Computed values

1. α-cristobalite SiO2 (No. 92): r²SCAN energy relative to the Fd-3m structure -13.65 meV/atom